First-principles data

crystal, space group, method, result
lanthanum zinc oxide La2Zn2O5, C2/c, r²SCAN, shear modulus 50 GPa; Young's modulus 130 GPa
BaCa2I6, P-31m, r2SCAN+rVV10, volume 44.9 Å³/atom